First-principles data

Compound	Space group	Case	Method	Remark	Result
monoclinic vanadyl molybdate (VMoO₅)	Cm, No. 8	Se_O center (next to 1 Mo), 1 in 20	GGA-PBEsol	-	substitution energy E_sub 3.40 eV
monoclinic Ca₆Ge₂O	P2₁/c, No. 14	neutral Vac_Ca center (site 2 of 3), 36-atom cell	vdW-DF3-opt2	-	computed widest DOS gap near the Fermi level EF 0.429 eV; computed energy of the lowest unoccupied state relative to the highest occupied state 0.000 eV
rhombohedral NaMoCl₆	R3̄, No. 148	neutral Vac_Na center, 32-atom cell	GGA-PBEsol	-	near-Fermi-level density of states (DOS, window half-width ≈ 0.4 eV) 0.547 states/eV per atom; near-EF spin polarization 58.05 %; M_tot per cell 3.001 Bohr magnetons; largest atomic spin magnetic moment 0.787 Bohr magnetons
(001) tetragonal ScZrGe surface	P4/nmm, No. 129	7.5 Å film	GGA-PBEsol	-	near-Fermi-level density of states (DOS, window half-width ≈ 0.2 eV) 0.668 states/eV per atom
(110) cubic Pd₂AuBi surface	Fm3̄m, No. 225	7.0 Å film	r²SCAN	-	work function φ 4.57 eV
monoclinic Li₂MgRuO₄	P2/m, No. 10	neutral Liᵢ center, 32-atom cell	r²SCAN	-	greatest distance moved by any host atom 1.598 angstrom
(112̄0) rhombohedral ZnAlSbTe surface	R3m, No. 160	4.3 Å film	HSE12	-	ionization potential 5.88 eV
tetragonal TaRu₃Si₂	P4/mmm, No. 123	neutral Cᵢ center, 24-atom cell	vdW-DF3-opt2	-	near-Fermi-level density of states (DOS, window half-width ≈ 0.4 eV) 0.369 states/eV per atom
(010) monoclinic NaHgSe surface	C2/m, No. 12	13.4 Å film	r²SCAN	-	ionization potential 5.05 eV
monoclinic InAl₂Sb₃	Pm, No. 6	neutral In_Al center (site 1 of 4), 48-atom cell, from the pure elements	r²SCAN	-	E_f 0.12 eV
tetragonal Ni₂PdAu₃Zn₆	I4mm, No. 107	-	r²SCAN	-	formation energy per atom -0.28 eV atom⁻¹
Pt5Ni	Cmmm	(010) surface, 17.4 Å film	HSE06	-	magnetic moment 0.41 μB per atom
trigonal Co₂Ga₂Ge	P3̄m1, No. 164	Sn_Ga center, 1 in 12	MACE-MPA-0 (machine-learned potential)	-	substitution energy E_sub 0.49 eV
(0001) hexagonal VRu₃ surface	P6₃/mmc, No. 194	4.2 Å film	GGA-PBEsol	-	γ_surf 2.54 J m⁻²
trigonal PtSeTe	P3m1, No. 156	neutral Vac_Pt center (site 3 of 5), 45-atom cell	HSE06+D3(BJ)	-	near-Fermi-level density of states (DOS, window half-width ≈ 0.4 eV) 0.280 states/eV per atom
orthorhombic Nb₃W₆Ta₂Mo	Immm, No. 71	-	HISS	-	near-Fermi-level density of states (DOS, window half-width ≈ 0.4 eV) 0.544 states/eV per atom; mixing enthalpy with respect to Immm NbW₂Mo and Immm NbW₂Ta 0.083 meV/atom
tetragonal BaYMn₄P₄	P4/mmm, No. 123	-	r²SCAN	-	lattice parameter along the a axis 3.760 angstrom; c lattice constant 11.79 angstrom
Rh4CoAl5	P4/mmm	(110) surface, 8.3 Å film	r²SCAN	-	average nearest-neighbor distance 2.506 angstrom; slab thickness d between the centres of the outermost atoms 6.406 angstrom; closest atom–atom distance 2.406 angstrom
beta-copper tetraborate	-	Ge_B center (site 2 of 2), 1 in 16	GGA-PBEsol	-	substitution energy E_sub 3.49 eV
chalcopyrite CuAlSe2	I-42d	In substituting for Cu, 1 in 10	LDA	doubtful: it includes the strain energy of another functional's geometry	substitution energy E_sub 1.73 eV
(010) orthorhombic Ta₃V₂Mo₃ surface	Immm, No. 71	4.5 Å film	r²SCAN	-	work function φ 4.57 eV
Hf2SnSe4Te2	P3m1	-	rVV10	-	near-Fermi-level density of states (DOS, window half-width ≈ 0.4 eV) 0.284 states/eV per atom
monoclinic Nb₃WV₂C₆	Pm, No. 6	Mo_Nb center (site 3 of 3), 1 in 6	HSE06	doubtful: the cell isn't fully relaxed	near-Fermi-level density of states (DOS, window half-width ≈ 0.4 eV) 0.286 states/eV per atom
monoclinic Co₅Pt₇	Cm, No. 8	Fe_Co center (site 4 of 5), 1 in 15	HSE06	doubtful: it includes the strain energy of another functional's geometry	substitution energy E_sub 0.63 eV
Sc₂NiAl	-	slab model of the (110) surface, about 9 Å thick, with In for the outermost Al	LDA	-	near-Fermi-level density of states (DOS, window half-width ≈ 0.2 eV) 0.803 states/eV per atom
(010) monoclinic SrYAuSe₃ surface	P2₁/m, No. 11	10.2 Å film	optB88-vdW	-	ionization potential 5.54 eV
HfTaSe2Te2	Cm	sheet, 2 layers	rVV10	-	cleavage energy 0.47 J m⁻²
triclinic Lu₅ScSe₄S₄	P1, No. 1	-	GGA-PBEsol	-	V/N 22.3 Å³/atom
monoclinic aluminum niobate	C2/m, No. 12	Fe_Al center, 12.5% Fe	HSE06	-	lattice parameter along the a axis 12.16 angstrom; cell length b 3.771 angstrom; c lattice constant 6.482 angstrom; ⟨d⟩ from the doped site to its 6 NNs 1.997 angstrom; relative change in mean atomic volume 1.108 %
Al7P4SbAs2	P1	-	r²SCAN	-	formation energy per atom -0.62 eV atom⁻¹
delafossite PdCoO2	R-3m	Cu substituting for Pd, 1 in 7	r²SCAN	-	lattice parameter along the a axis 2.823 angstrom; c lattice constant 17.67 angstrom; ⟨d⟩ from the doped site to its 2 NNs 1.919 angstrom; relative change in mean atomic volume -0.668 %
tetragonal ScHfSb	P4/nmm, No. 129	neutral Sb_Sc center, 24-atom cell, from the pure elements	PET-OMat-S (machine-learned potential)	-	E_f 2.38 eV